CdSeTe3Zn3 in R3m, #160, at 8 GPa / hybrid DFT (HSE06) / calculated energy gap 2.24 eV
Ca2PdPt in Fm-3m, #225 / HSEsol / mean atomic volume 20.7 Å³ per atom
Ca3Zn2Ga in P4/mmm, +1% biaxial strain in the (100) plane, other dimensions held / DFT (PBEsol) / lowest zone-centre optic mode frequency (negative when imaginary) 82.72 cm⁻¹
Ca6GeO8 in Fm-3m / hybrid DFT (HSE06) / calculated energy gap 4.34 eV
Hg2Sn2Bi3As in C2 / DFT (r2SCAN) / average distance d_avg from As to the 4 nearest atoms 2.659 angstrom / average distance d_avg from Bi to the 4 nearest atoms 2.976 angstrom
AlN2Sc in P4/mmm, #123, -2.4% biaxial strain in the (001) plane / PET-MAD-S 1.6 (machine-learned potential) / ΔE vs. the undeformed cell 18.57 meV per atom / mean in-plane normal stress in the tension-positive convention -13.28 GPa
Cs3FO4S in P-43m, #215 / DFT (r2SCAN) / mean atomic volume 23.2 Å³ per atom
GePd2SiTi2 in R3m, #160, -1.2% biaxial strain in the (0001) plane / hybrid DFT (HSE06) / calculated energy gap 1.00 eV
rhenium diboride (ReB2) in R-3m, #166 / DFT (r2SCAN) / a 2.965 angstrom / length of lattice vector c 20.98 angstrom / ρ 12.96 g/cm3 / average distance from each atom to its closest neighbor 1.913 angstrom / shortest Re–neighbor distance in the first coordination shell 2.166 angstrom / longest Re bond length in the first coordination shell 2.475 angstrom [experimental value: ReB2 (hexagonal, P63/mmc): density = 12.68 g/cm³ (theoretical density from lattice)]
Al4AsP3 in P-4m2, #115 / DFT (PBEsol) / lowest zone-centre optic mode frequency (negative when imaginary) 91.88 cm⁻¹ / average κ_L at 300 K 42.24 W m⁻¹ K⁻¹ / lattice contribution to the thermal conductivity normal to the c axis at 300 K 47.47 W m⁻¹ K⁻¹ / c-axis lattice thermal conductivity at 300 K 31.79 W m⁻¹ K⁻¹ / average lattice thermal conductivity of the isotopically pure crystal at 300 K 42.24 W m⁻¹ K⁻¹ / ⟨ε_∞⟩ 8.615
rhombohedral S in R-3, at 1 GPa / HSE06+D3 / a 10.65 angstrom / length of lattice vector c 4.250 angstrom / ρ 2.294 g/cm3 / average distance from each atom to its closest neighbor 2.042 angstrom / shortest S–neighbor distance in the first coordination shell 2.042 angstrom / longest S bond length in the first coordination shell 2.042 angstrom [experimental value: S (epsilon rhombohedral (S6 rings), R-3) at ambient pressure: density = 2.14 g/cm³; S (rhombohedral, S6 rings, R-3) at ambient pressure: a = 10.818, c = 4.28 Å (298 K, X-ray diffraction)]
Sc2Ni2GeSi in P-6m2 / hybrid DFT (HSE06) (remark: doubtful) / DOS within ~0.2 eV of E_F 0.416 states/eV per atom
FeHfInIr in F-43m, #216 / OFR2 / DOS within ~0.2 eV of E_F 0.216 states/eV per atom / average band velocity magnitude at E_F 2.303 10⁵ m/s
K4Au4Se3S in Pm / DFT (PBEsol) / ⟨ε_∞⟩ 4.563 / isotropically averaged refractive index n(λ → ∞) 2.136
Cs3O2S2V in Imm2, #44 / PBE0-1/3 / calculated energy gap 4.75 eV
Ag2HgS3SiTe in Cm, #8 / DFT (r2SCAN) / mean atomic volume 24.3 Å³ per atom
HfS4Te in C2/m, #12 / r²SCAN+D3(BJ) (remark: without LO-TO splitting) / highest phonon wavenumber at q = 0 (without LO–TO splitting) 326 cm⁻¹
NaRbS2Zn in C2/c, #15 / DFT (r2SCAN) / conduction-band effective mass 0.28 m₀
LiPd6Pt4Zn in I4/mmm, #139 / MACE-MPA-0 (machine-learned potential) / lowest zone-centre optic mode frequency (negative when imaginary) 58.28 cm⁻¹
PSc4Se3 in Pm-3m, #221, +2% biaxial strain in the (111) plane / WC / ΔE vs. the undeformed cell 6.678 meV per atom / mean in-plane normal stress in the tension-positive convention 2.774 GPa
Ba2S6SnTi in Fm-3m, #225 / DFT (LDA) / enthalpy of formation -1.43 eV/atom
Ba2Zn4AlGaPb2 in Amm2 / DFT (PBEsol) / mean atomic volume 24.0 Å³ per atom
CoTe5 in P2/m, #10, at 3 GPa / DFT (PBEsol) / a 3.810 angstrom / lattice parameter b 5.814 angstrom / length of lattice vector c 7.227 angstrom / ρ 7.459 g/cm3 / average distance from each atom to its closest neighbor 2.728 angstrom / shortest Te–neighbor distance in the first coordination shell 2.508 angstrom
AlBN2 in Cm, at 4.5 GPa / r²SCAN+rVV10 / a 5.573 angstrom / lattice parameter b 2.698 angstrom / length of lattice vector c 4.790 angstrom / ρ 3.121 g/cm3 / average distance from each atom to its closest neighbor 1.577 angstrom / shortest N–neighbor distance in the first coordination shell 1.490 angstrom
HfTi3Cu2 in P4mm / PET-OMat-S (machine-learned potential) / elastic stiffness constant C44 77.05 GPa / ν (Hill average) 0.306 / polycrystalline longitudinal sound velocity 4.936 km/s / polycrystalline shear wave velocity 2.608 km/s / θ_D from elastic constants 342.8 K
HfO6Sc2Zn in R3, #146 / DD-r²SCANH / calculated minimum vertical band gap 7.082 eV
Al3AsBP3 in Pmm2, #25 / GFN1-xTB (tight binding) / θ_D from elastic constants 464.8 K
Ni3PtSb4Sc4 in P-43m, #215 / PBEsol+DMFT / calculated energy gap 0.00 eV
AuPd2Zn3 in P4/mmm, #123, +1.5% biaxial strain in the (001) plane / hybrid DFT (HSE06) (remark: without LO-TO splitting) / highest phonon wavenumber at q = 0 (without LO–TO splitting) 191 cm⁻¹
Hf4Pd in I4/mmm, #139 / PET-MAD-S 1.6 (machine-learned potential) / bulk elastic modulus 95 GPa
HgTe2Zn in P3m1, #156 / Stillinger-Weber (force field) / lowest zone-centre optic mode frequency (negative when imaginary) 28.98 cm⁻¹
gamma-titanium aluminide / DFT (PBEsol) / mean atomic volume 15.8 Å³ per atom